Within PBEsol, orthorhombic AuInLa₃Mg₂Pt₂ (Amm2, No. 38) is found to have a volume per atom of 23.3 Å³ per atom.

hexagonal BaSe₃W₃ (P6₃/m, No. 176) was studied in r2SCAN, where its volume per atom equals 22.9 Å³ per atom.

spinel silver tungstate was studied in r2SCAN, where its volume per atom equals 14.6 Å³ per atom.

Within PBEsol, tetragonal AgOY (P4/nmm, No. 129) is found to have a volume per atom of 17.8 Å³ per atom.

Within mBEEF, tetragonal ordered Ti₀.₅Hf₀.₅Pd₃ (P4/mmm, No. 123) is found to have a volume per atom of 15.0 Å³ per atom.

Within CHGNet 0.3.0 (machine-learned potential), monoclinic Al₂GaN₃ (C2/m, No. 12) is found to have a volume per atom of 8.9 Å³ per atom.

Within MACE-MPA-0 (machine-learned potential), Nb2VFe (P4/mmm) is found to have a volume per atom of 15.2 Å³ per atom.

orthorhombic Au₃Cu₂ (Fmmm, No. 69) was studied in SevenNet-0 (machine-learned potential), where its volume per atom equals 15.6 Å³ per atom.